With DD-PBE0 on HSE06 geometries, we obtain for a vacancy of O next to a vacancy of O in monoclinic ZrO2 (P21/c) (charge -1, spin 1/2, on the O site with 4 Zr at a mean 2.21 Å and the O site with 4 Zr at a mean 2.21 Å, about Ci symmetry, nucleus: O with 3 Zr at 2.06 to 2.12 Å, 2.06 Å from the atom with the most spin, mean of 2 alike) (remark: the sign means little, as η is near 1) an eQV_zz/h at the ¹⁷O nucleus of -0.55 MHz.
With r2SCAN on HSE06 geometries, we obtain for Zn on the Ga site (ZnGa) in InGaZnO₄ (P2/m) (Ga and Zn ordered in rows, charge +1, spin 1, about Cs symmetry, nucleus: O with 2 Ga at 1.91 to 2.15 Å and 2 Zn at 1.97 to 2.01 Å, 2.61 Å from the atom with the most spin, mean of 2 alike) (remark: a mean over unlike nuclei or directions; the sign means little, as η is near 1) an eQV_zz/h at the ¹⁷O nucleus of -2.35 MHz.